DFT results

Task: estimate the vdW-DF-C09 result for CdRhF6 in R-3.
Answer: volume 12.6 Å³/atom

Task: estimate the DFT-PBEsol result for AuCuTe in Cmcm.
Answer: volume 21.4 Å³/atom

Task: estimate the MACE-MPA-0 (machine-learned potential) result for AgAuInPd₂ in R3m.
Answer: volume 17.8 Å³/atom

Q: What does PET-MAD-S 1.6+D3(BJ) (machine-learned potential) give for Al₃B₂Sb₅ in I4̄m2 (-3% (001) biaxial strain)?
A: The volume is 23.3 Å³/atom.